Simulation summary

Formula, Space group, System, Functional, Result
LiCuI2, Pmn21, -, DFT (PBE), computed smallest direct gap 2.060 eV
RbO3Cl, R3m, -, r2SCAN meta-GGA, shear modulus (Hill average) 11.47 GPa; Young's modulus (Hill average) 28.93 GPa; elastic constant C11 41.59 GPa; elastic constant C12 13.80 GPa; elastic constant C13 14.65 GPa
V3Mn, Cmmm, "uniaxial ε_[001] = +2.4%, ε⊥ = 0", PBE+rVV10L, computed band gap 0.00 eV
SnSi7C8, P3m1, -, PET-OMat-S (machine-learned potential), volume 11.2 Å³/atom